First-principles data

- lanthanum mercury oxide (La$_2$HgO$_4$) (C2/m): r2SCAN meta-GGA net magnetic moment 0.00 μB/atom
- Y3Ni4Ga4 (Immm): r2SCAN meta-GGA (remark: the magnetic order is undecided) net magnetic moment 0.04 μB/atom